formula	system	method	remark	result
bare Ir(111)	C atom (in CH3Al; bonded to 3 H and Al) of reacted AlHMe2 (split into CH3Al (on Ir), H (on Ir) and CH3 (on Ir)), coverage 0.98 per nm²	r²SCAN ΔSCF on r²SCAN+rVV10 geometries	its lab check passed, but had no case like this; other products may be lower	C 1s binding energy (referenced to the Fermi level, calibrated to one measured line) 283.21 eV
InGaZnO4 in the amorphous state	Ga atom (bonded to 4 O; 3.29 Å from the defect) at an O vacancy holding one H (charge -1; as H on metal; the missing O was bonded to 2 In, 1 Ga and 1 Zn; nearest metals In at 1.6 Å, In at 2.0 Å, Zn at 2.2 Å, Ga at 3.3 Å and Ga at 3.4 Å)	DFT (r2SCAN)	such values missed their lab check; a learned potential made the glass; metals trap two of the electrons, and in HSE06 such forms are almost never as stable as charge +1	C_Q (e²qQ/h) of ⁷¹Ga -11.7 MHz; quadrupolar asymmetry 0.66
amorphous 10:1:1 indium-gallium-zinc oxide	In atom (bonded to 6 O at 2.12 to 2.33 Å), quenched, defect-free, sample ID 3	HSE06 on r²SCAN geometries	such values missed their lab check, which had only other elements; a learned potential made the glass	C_Q(¹¹⁵In) 165 MHz
bare tungsten(110)	reaction Ru(EtCp)2 → C14H17Ru* + H* (by C-H scission; Ru(EtCp)2 = bis(ethylcyclopentadienyl)ruthenium) at a full inhibitor layer of acetylacetone (enol) (bound by Hacac → C5H7O2* + ½ H2; 2.7 per nm²), slab cell with a surface area of 1.48 nm²	r²SCAN+rVV10	not checked against measurements; an unconfirmed saddle	energy of the transition state with respect to the separated reactants 1.23 eV; Ea from the adsorbed state 2.03 eV; ΔE‡ shift of the TS level by the inhibitor (inhibited − uninhibited, best site on each) 5.26 eV
the gas-phase dissociative electron attachment e⁻ + AlMe(NEtMe) → AlMe + NEtMe⁻	-	B2GP-PLYP-D3(BJ)//ωB97X-D3(BJ)	not checked against measurements	thermodynamic threshold (T = 0 K) 1.84 eV
the gas-phase dissociation SiH⁻ → Si + H⁻	-	ωB97M-V//ωB97X-D3(BJ)	not checked against measurements	dissociation energy D_0 3.46 eV
β-Si3N4(0001) slab terminated by 6.0 NH2 and 6.0 NH per square nanometer of surface	C atom (in C4H10Al; bonded to 3 H and C; one of 2 alike) of the adsorbed product of the step N-H* + AlEt3 → N-AlEt2* + C2H6, surface coverage 0.67 nm⁻²	r²SCAN+rVV10	the product may have lower forms	carbon–hydrogen bond length 1.10 Å; C–C bond length 1.53 Å; height above the topmost non-hydrogen atom of the adsorbate-free surface 2.0 Å
amorphous 5:1:6 indium-gallium-zinc oxide	O atom (neighbours Zn at 1.98 Å (which has 4 O), In at 2.07 Å (4 O), Zn at 2.09 Å (4 O), Zn at 2.13 Å (4 O); 2.54 Å from the defect) at an O vacancy (charge +2; the missing O was bonded to 2 In and 2 Zn; nearest metals In at 2.5 Å, Zn at 2.6 Å, Zn at 2.6 Å, Zn at 2.6 Å and In at 2.7 Å)	LAK with a full core hole on r²SCAN geometries	such values missed their lab check; a learned potential made the glass	chemical shift of the O K absorption edge onset vs. the same atom with the defect absent -0.82 eV; ΔE_centroid (O K-edge XAS, relative to the same atom without the defect) -0.23 eV
clean (111) surface of aluminum	surface Al atom (bonded to 9 Al, and to N of the adsorbate; 0.2 Å above the adsorbate-free surface's top heavy atom; one of 2 alike) beside intact adsorbed NH2, surface coverage 0.91 nm⁻²	r²SCAN on r²SCAN+rVV10 geometries	-	Bader charge on Al in the ground state 0.64 e; final-state Bader charge of Al, including the core-hole charge -0.57 e
reaction cyclo[CH(Si)CHCHCHCH]* → (Cp)* + Si* on Si-terminated C54-TiSi2(111)	-	r²SCAN+rVV10//rev-vdW-DF2	the same calculation in rev-vdW-DF2 missed its lab check; the surface itself rearranges	forward barrier Ea,fwd, referenced to the adsorbed reactant 0.29 eV
an extra Mo atom in amorphous HfAl2O5	charge +2, Fermi level at mid-gap, mean over cells' lowest sites	DFT (r2SCAN)	not checked against measurements; a learned potential made the glass; the glass settled further in some cells	formation energy in the Mo-rich limit (bulk Mo reference) 2.32 eV; solution energy referenced to the isolated Mo atom -3.30 eV
Al-doped tetragonal (P42/nmc) Hf0.5Zr0.5O2 with Al on 6.25% of cation sites and compensating vacancies on 1.56% of O sites	epitaxially strained to the (001) plane of the polar phase at -1% biaxial strain, in its own lowest-energy orientation, single Hf15Zr15Al2O63 SQS	DFT-PBEsol	the same calculation in r2SCAN+rVV10 missed its lab check	relative energy with respect to the ferroelectric Pca2_1 film 14.7 meV per formula unit